- ScAl2 [P63/mmc], (10-10) surface, 9.2 Å film: r2SCAN+rVV10 DOS near E<sub>F</sub> (about ±0.2 eV) 0.715 states/eV per atom
- Co<sub>2</sub>Pd<sub>2</sub>Ni<sub>5</sub>, (100)-oriented film, about 10 Å thick (on the ordered crystal's own axes), with Pt for the outermost Co: HSE06 hybrid DFT DOS near E<sub>F</sub> (about ±0.2 eV) 0.295 states/eV per atom, spin polarization near the Fermi level -27.90 %, maximum local spin moment 2.238 Bohr magnetons
- Ba8Au2P [C2/m], (001) surface, 14.8 Å film: r2SCAN meta-GGA DOS near E<sub>F</sub> (about ±0.2 eV) 1.126 states/eV per atom
- PdNiGe<sub>2</sub> [P2<sub>1</sub>/m]: r2SCAN meta-GGA DOS near E<sub>F</sub> (about ±0.2 eV) 0.325 states/eV per atom
- TiTaSi, (100)-oriented film, about 11 Å thick (on the ordered crystal's own axes): DFT (PBEsol) DOS near E<sub>F</sub> (about ±0.2 eV) 0.836 states/eV per atom
- MgY<sub>3</sub>Ir<sub>2</sub> [P4/mmm]: OFR2 DOS near E<sub>F</sub> (about ±0.2 eV) 0.575 states/eV per atom
- OsAl(110) [Pm-3m], 6.4 Å film: optB88-vdW DOS near E<sub>F</sub> (about ±0.2 eV) 1.002 states/eV per atom
- MnCoGa [I4mm]: HSEsol DOS near E<sub>F</sub> (about ±0.2 eV) 0.200 states/eV per atom, spin polarization near the Fermi level 19.58 %, maximum local spin moment 3.747 Bohr magnetons
- TaNi<sub>2</sub>Te<sub>2</sub> [Pnma], nanosheet, 1 layer: r2SCAN+D3(BJ) DOS near E<sub>F</sub> (about ±0.2 eV) 0.471 states/eV per atom
- Pt<sub>2</sub>Ni<sub>3</sub> [I4/mmm]: DFT (PBEsol) DOS near E<sub>F</sub> (about ±0.2 eV) 1.683 states/eV per atom, spin polarization near the Fermi level -53.09 %, maximum local spin moment 0.711 Bohr magnetons
- Y<sub>2</sub>PtTe(11-20) [R-3m], 6.1 Å film: DFT (PBEsol) DOS near E<sub>F</sub> (about ±0.2 eV) 0.283 states/eV per atom
- CeSbTe, (001)-oriented film, about 9 Å thick, with S for the outermost Te: PBEsol+SOC DOS near E<sub>F</sub> (about ±0.2 eV) 2.944 states/eV per atom, maximum local spin moment 0.652 Bohr magnetons, maximum absolute m<sub>orb</sub> over all atomic sites 0.939 Bohr magnetons
- ScPtCu [I4mm], (110) surface, 9.5 Å film: r2SCAN meta-GGA DOS near E<sub>F</sub> (about ±0.2 eV) 0.517 states/eV per atom
- FeRh<sub>4</sub>Si<sub>2</sub> [R-3m]: r2SCAN meta-GGA DOS near E<sub>F</sub> (about ±0.2 eV) 0.289 states/eV per atom, spin polarization near the Fermi level 2.29 %, maximum local spin moment 3.260 Bohr magnetons
- CaYPt<sub>2</sub> [P4/mmm]: HSE06 hybrid DFT DOS near E<sub>F</sub> (about ±0.2 eV) 0.364 states/eV per atom, average v<sub>F</sub> 8.660 10⁵ m/s
- La<sub>2</sub>RhPdGe<sub>4</sub>(110) [Amm2], 6.2 Å film: DFT (PBEsol) DOS near E<sub>F</sub> (about ±0.2 eV) 0.537 states/eV per atom
- InAuSb2 [P3m1], (11-20) surface, 8.6 Å film: r2SCAN meta-GGA DOS near E<sub>F</sub> (about ±0.2 eV) 0.092 states/eV per atom
- Mg<sub>4</sub>PdAu<sub>2</sub>, (0001)-oriented film, about 15 Å thick (on the ordered crystal's own axes), with Ag for the outermost Mg: DFT-LDA DOS near E<sub>F</sub> (about ±0.2 eV) 0.359 states/eV per atom
- Pt<sub>3</sub>NiAl<sub>5</sub>(11-20) [P3m1], 8.3 Å film: HSE06 hybrid DFT DOS near E<sub>F</sub> (about ±0.2 eV) 0.419 states/eV per atom
- TiV2 [I4/mmm], (110) surface, 4.3 Å film: BEEF-vdW DOS near E<sub>F</sub> (about ±0.2 eV) 1.822 states/eV per atom
- TaPt<sub>5</sub> [Cmmm]: r2SCAN+SOC DOS near E<sub>F</sub> (about ±0.2 eV) 0.683 states/eV per atom
- Sc<sub>2</sub>SnO<sub>2</sub>(100) [I4/mmm], 3.6 Å film: DFT (PBEsol) DOS near E<sub>F</sub> (about ±0.2 eV) 0.785 states/eV per atom
- Ti<sub>2</sub>NbVO<sub>8</sub>(100) [Imm2], 9.8 Å film: DFT-LDA DOS near E<sub>F</sub> (about ±0.2 eV) 0.341 states/eV per atom, spin polarization near the Fermi level 56.31 %, maximum local spin moment 1.984 Bohr magnetons
- Sc3Pt2Ag3 [P-62m]: SG4 DOS near E<sub>F</sub> (about ±0.2 eV) 0.689 states/eV per atom